Simulation summary

Crystal	Symmetry	Method	Resistivity times mean free path along worst axis [×10⁻¹⁶ Ω m²]
Sc₈MgNi₂	C2/m	r²SCAN	99.9
Y₂Rh₅As₂	P4/mmm	r²SCAN	25.5
Sr₂ZnGe₂Si	P6₃/mmc	r²SCAN	296
Ni3Cu2Zn4	C2/m	r²SCAN	12.7
Ca₂Mg₃Pt₂In	Cm	r²SCAN	29.7
Hf₂ZrNiCu₂Ga₃	Amm2	r²SCAN	49.1
TaMoSb	P4/nmm	r2SCAN+rVV10	31.6
MgPd₂Ga₄	P4₂/mnm	r²SCAN	16.1